Calculated properties

Crystal, Symmetry, System, Theory, Remark, Result
cubic In2O3, -, "Tc-for-In substitution, on the In site with 6 O neighbours at a mean 2.18 Å, net spin 2 μB at charge +2 and 3 μB at charge +1, in a metastable form at charge +2", HSE06, -, mass-weighted displacement ΔQ between the charge states (+2/+1) 1.69 amu^½ Å; largest displacement of an atom between the charge states (+2/+1) 0.14 Å
cubic diamond (C), -, "Ti at a substitutional site, net spin 0 μB at charge 0 and 1 μB at charge -1", r2SCAN, -, mass-weighted displacement ΔQ between the charge states (0/-1) 3.64 amu^½ Å; largest displacement of an atom between the charge states (0/-1) 0.48 Å
ferroelectric orthorhombic HfO2, -, "Si-for-Hf substitution, net spin 0 μB at charge 0 and 1 μB at charge -1, in a metastable form at charge 0", r2SCAN, -, mass-weighted displacement ΔQ between the charge states (0/-1) 4.99 amu^½ Å; largest displacement of an atom between the charge states (0/-1) 0.44 Å
rhombohedral perovskite LaAlO3, -, "Bi-for-Al substitution, net spin 0 μB at charge +2 and 1 μB at charge +1", HISS, one charge is never the lowest (negative U), mass-weighted displacement ΔQ between the charge states (+2/+1) 1.53 amu^½ Å; largest displacement of an atom between the charge states (+2/+1) 0.10 Å
AlN, -, "Ge-for-Al substitution paired with the N vacancy, net spin 0 μB at charge 0 and 1 μB at charge -1, in a metastable form at charge 0", HISS, one charge is never the lowest (negative U), mass-weighted displacement ΔQ between the charge states (0/-1) 1.55 amu^½ Å; largest displacement of an atom between the charge states (0/-1) 0.17 Å
near-interface Ge vacancy in GeO2/Ge(001), -, "0.1 Å into the amorphous GeO2 from interface 2, at a site bonded to 1 Ge + 3 O", HSE06, one site in one model; one charge is only metastable; includes a wider rearrangement of the stack; the carrier is trapped on other atoms nearby; not converged with the cell's size; this method missed its lab check; includes rebonding, mass-weighted displacement ΔQ between the charge states (+2/+1) 10.9 amu^½ Å
tetragonal HfSiO4, #141, "Fe-for-Hf substitution, net spin 6 μB at charge 0 and 5 μB at charge -1", r2SCAN, the spin is unsure, mass-weighted displacement ΔQ between the charge states (0/-1) 0.54 amu^½ Å; largest displacement of an atom between the charge states (0/-1) 0.02 Å
ZnO, -, "Te-for-O substitution, net spin 1 μB at charge +1 and 0 μB at charge 0", r2SCAN, -, mass-weighted displacement ΔQ between the charge states (+1/0) 2.32 amu^½ Å; largest displacement of an atom between the charge states (+1/0) 0.16 Å
Si, -, "Al at a substitutional site paired with Al at a substitutional site, net spin 1 μB at charge -1 and 0 μB at charge -2", HSE06, the pair isn't bound at some charges, mass-weighted displacement ΔQ between the charge states (-1/-2) 1.32 amu^½ Å; largest displacement of an atom between the charge states (-1/-2) 0.09 Å
3C-SiC, -, "Mg-for-Si substitution, net spin 2 μB at charge 0 and 1 μB at charge -1", HISS, -, mass-weighted displacement ΔQ between the charge states (0/-1) 0.85 amu^½ Å; largest displacement of an atom between the charge states (0/-1) 0.09 Å
HfZrO4, #7, "Y-for-Zr substitution paired with the O vacancy, on the O site with 1 Hf + 2 Zr neighbours at a mean 2.11 Å, net spin 0 μB at charge -1 and 1 μB at charge -2, in a metastable form at charge -1", HSE06, one charge is never the lowest (negative U); the pair isn't bound at some charges, mass-weighted displacement ΔQ between the charge states (-1/-2) 2.29 amu^½ Å; largest displacement of an atom between the charge states (-1/-2) 0.12 Å
interstitial-type H defect near the interface of an orthorhombic Hf0.5Zr0.5O2(100) layer on non-crystalline SiO2, -, "2.3 Å into the orthorhombic Hf0.5Zr0.5O2 from interface 1, bonded to 1 O at charge +1, bonded to 1 Si at charge -1", HSE06, one site in one model; its depth differs with its charge; this method missed its lab check; includes rebonding, mass-weighted displacement ΔQ between the charge states (+1/-1) 8.7 amu^½ Å
wurtzite GaN, P63mc, "B on Ga's site next to a vacancy of N, net spin 1 μB at charge +2 and 0 μB at charge +1, in a metastable form at charge +1", r2SCAN, one charge is never the lowest (negative U), mass-weighted displacement ΔQ between the charge states (+2/+1) 3.66 amu^½ Å; largest displacement of an atom between the charge states (+2/+1) 0.26 Å
beta-Ga2O3, -, "C-for-O substitution paired with the O vacancy, on the O site with 3 Ga neighbours at a mean 1.91 Å and the O site with 4 Ga neighbours at a mean 2.01 Å, net spin 0 μB at charge 0 and 1 μB at charge -1", DD-r2SCAN, one charge is never the lowest (negative U), mass-weighted displacement ΔQ between the charge states (0/-1) 9.39 amu^½ Å; largest displacement of an atom between the charge states (0/-1) 1.06 Å
ZnSe, -, "Se antisite on the Zn site, net spin 0 μB at charge 0 and 1 μB at charge -1", HISS, -, mass-weighted displacement ΔQ between the charge states (0/-1) 7.87 amu^½ Å; largest displacement of an atom between the charge states (0/-1) 0.68 Å
α-Al2O3, #167, "C-for-O substitution, net spin 1 μB at charge -1 and 0 μB at charge -2, in a metastable form at charge -1", HISS, -, mass-weighted displacement ΔQ between the charge states (-1/-2) 1.60 amu^½ Å; largest displacement of an atom between the charge states (-1/-2) 0.13 Å
zinc-blende GaSb, F-43m, "vacancy of Sb, net spin 0 μB at charge +1 and 1 μB at charge 0", DD-r2SCAN, one charge is never the lowest (negative U), mass-weighted displacement ΔQ between the charge states (+1/0) 6.56 amu^½ Å; largest displacement of an atom between the charge states (+1/0) 0.70 Å
zinc on the hafnium site near the interface of a-HfO2 on a-In3GaZn2O8, -, "0.1 Å into the amorphous In3GaZn2O8 from interface 1, at a site bonded to 6 O", HSE06, one site in one model; the glass itself may hold the carrier; involves a charge at which the stack's own anions bond to each other; this method missed its lab check; includes rebonding, mass-weighted displacement ΔQ between the charge states (0/-2) 16.1 amu^½ Å
GaAs, -, "W interstitial, net spin 2 μB at charge +2 and 1 μB at charge +1", HISS, -, mass-weighted displacement ΔQ between the charge states (+2/+1) 2.87 amu^½ Å; largest displacement of an atom between the charge states (+2/+1) 0.12 Å
cubic ZnS, -, "Cr-for-Zn substitution, net spin 3 μB at charge +1 and 4 μB at charge 0", HSE06, -, mass-weighted displacement ΔQ between the charge states (+1/0) 2.56 amu^½ Å; largest displacement of an atom between the charge states (+1/0) 0.18 Å
hexagonal La2O3, #164, "O interstitial, net spin 0 μB at charge +2 and 1 μB at charge +1, in a metastable form at charge +1", DD-r2SCAN, one charge is never the lowest (negative U), mass-weighted displacement ΔQ between the charge states (+2/+1) 5.68 amu^½ Å; largest displacement of an atom between the charge states (+2/+1) 0.63 Å
GaP, -, "Re-for-Ga substitution, net spin 1 μB at charge +1 and 0 μB at charge 0", r2SCAN, -, mass-weighted displacement ΔQ between the charge states (+1/0) 0.93 amu^½ Å; largest displacement of an atom between the charge states (+1/0) 0.03 Å
antiferrodistortive SrTiO3, -, "Au-for-Ti substitution, net spin 1 μB at charge 0 and 0 μB at charge -1", r2SCAN, one charge is never the lowest (negative U); depends on the cell's size; may include a distortion of the host itself, mass-weighted displacement ΔQ between the charge states (0/-1) 4.24 amu^½ Å; largest displacement of an atom between the charge states (0/-1) 0.38 Å
beta-Si3N4, -, "B-for-Si substitution paired with a C-for-Si substitution, net spin 2 μB at charge +1 and 1 μB at charge 0, in a metastable form at charge +1", r2SCAN, one charge would lose its carrier to a band, mass-weighted displacement ΔQ between the charge states (+1/0) 1.08 amu^½ Å; largest displacement of an atom between the charge states (+1/0) 0.14 Å
quartz (SiO2), #154, "Ge-for-Si substitution paired with the O vacancy, net spin 0 μB at charge +2 and 1 μB at charge +1", DD-r2SCAN, one charge is never the lowest (negative U); an unsure charge correction, mass-weighted displacement ΔQ between the charge states (+2/+1) 6.69 amu^½ Å; largest displacement of an atom between the charge states (+2/+1) 0.73 Å
AlAs, -, "As vacancy, net spin 1 μB at charge 0 and 0 μB at charge -1", r2SCAN, one charge is never the lowest (negative U), mass-weighted displacement ΔQ between the charge states (0/-1) 3.82 amu^½ Å; largest displacement of an atom between the charge states (0/-1) 0.25 Å
interstitial H near the interface of HfO2 on In-terminated InAs(001), -, "2.1 Å into the InAs from interface 1, the upper cation-terminated (001) face of InAs against HfO2, bonded to 1 As at charge +1, bonded to 1 In at charge -1", HSE06, one site in one model; one charge is only metastable; this method missed its lab check; includes rebonding, mass-weighted displacement ΔQ between the charge states (0/-1) 14.4 amu^½ Å
monoclinic InGaZnO4, #10, "W-for-In substitution paired with an O interstitial, with its cations ordered, on the In site with 6 O neighbours at a mean 2.19 Å, net spin 0 μB at charge +3 and 1 μB at charge +2, in a metastable form at charge +3", HISS, one charge is never the lowest (negative U), mass-weighted displacement ΔQ between the charge states (+3/+2) 4.64 amu^½ Å; largest displacement of an atom between the charge states (+3/+2) 0.55 Å
interstitial O near the interface of amorphous Al2O3 on amorphous InGaZn4O7, -, "5.1 Å into the amorphous Al2O3 from interface 1, bonded to 3 Al at charge 0, bonded to 3 Al at charge -2", HSE06, one site in one model; the defect moves or rebonds away from this site; this method missed its lab check; includes rebonding, mass-weighted displacement ΔQ between the charge states (0/-1) 17.5 amu^½ Å
rutile SnO2, P42/mnm, "Mo on Sn's site, net spin 0 μB at charge +2 and 1 μB at charge +1", HSE06, -, mass-weighted displacement ΔQ between the charge states (+2/+1) 1.90 amu^½ Å; largest displacement of an atom between the charge states (+2/+1) 0.10 Å
interstitial O atom close to the interface between SiO2 and 4H-SiC(11-20), -, "0.0 Å into the amorphous SiO2 from interface 1, bonded to 3 Si at charge +2, bonded to 2 Si at charge -2", HSE06, one site in one model; the defect moves or rebonds away from this site; this method missed its lab check; includes rebonding, mass-weighted displacement ΔQ between the charge states (0/-2) 15.5 amu^½ Å
rutile TiO2, P42/mnm, "Fe on Ti's site, net spin 3 μB at charge +1 and 4 μB at charge 0", HISS, one charge is never the lowest (negative U); the spin is unsure; depends on the cell's size, mass-weighted displacement ΔQ between the charge states (+1/0) 2.41 amu^½ Å; largest displacement of an atom between the charge states (+1/0) 0.21 Å